Computed values

A lithium atom occupying an aluminum lattice site in wurtzite aluminum nitride (P6_3mc) (neutral defect with 2 unpaired electrons) was studied in r2SCAN meta-GGA (remark: rough, as its electronic state depends on the k-points), where its on-site force constant of Li (softest direction) equals 2.6 eV/Å², its on-site force constant of Li (intermediate direction) equals 4.5 eV/Å² and its on-site force constant of Li (stiffest direction) equals 7.0 eV/Å².
Within HSE06 hybrid DFT, a lithium atom occupying a silicon lattice site in 4H-silicon carbide (neutral defect at the silicon k site in 4H, 3 unpaired spins) (remark: from a small supercell, whose images affect the defect strongly) is found to have an on-site force constant of Li (softest direction) of 3.9 eV/Å², an on-site force constant of Li (intermediate direction) of 5.2 eV/Å² and an on-site force constant of Li (stiffest direction) of 5.4 eV/Å².
Within HSE06 hybrid DFT, interstitial Li in zinc-blende InAs (F-43m) (charge +1) is found to have an on-site force constant of Li (in any direction) of 2.2 eV/Å².
The lithium interstitial in boron nitride (F-43m) (defect charge of +1) was studied in DFT (PBEsol), where its on-site force constant of Li (in any direction) equals 28.3 eV/Å².